Task: estimate the DFT (r2SCAN) result for Rb₃CuHg₂F₉ in C2/m, #12.
Answer: electron effective mass m* 1.50 m_0